Computed values

Q: What does Boltzmann transport at a constant relaxation time (r²SCAN's bands fitted to HSE06's, with spin-orbit coupling) give for Ag3AuGa2In2Te8 (space group P-4) (temperature: 900, bands: hse06, doping: 19)?
A: The Seebeck coefficient with 10¹⁹ holes per cm³ at 900 K from the bands alone is 397 μV/K, the conductivity mass with 10¹⁹ holes per cm³ at 900 K is 0.56 mₑ, the complexity factor with 10¹⁹ holes per cm³ at 900 K is 1.5, the peak power factor with holes at 900 K for 10 fs is 24.3 μW/(cm K²), the peak power factor with holes at 900 K for 10 fs along the best axis is 27.0 μW/(cm K²) and the ratio of the best axis's peak power factor with holes at 900 K to the worst axis's at that doping is 1.4.

Experiment gives SbSc (Fm-3m) a cohesive energy of 774 kJ/mol (heats of formation).
Task: estimate the r²SCAN+rVV10 result for SbSc (space group F-43m).
Answer: density 3.92 g/cm³, energy above competing phases 535 meV/atom and cohesive energy 4.08 eV/atom

Q: What does r²SCAN+U give for KCuO2 (space group Immm) (temperature: 300)?
A: The lattice thermal conductivity along c at 300 K by the Boltzmann equation in r2SCAN+U is 12.51 W/(m K).

Task: estimate the HSE06 result for Mo2Na2O7 (space group C2/m) (remark: without LO-TO splitting).
Answer: top optical phonon 1002 cm⁻¹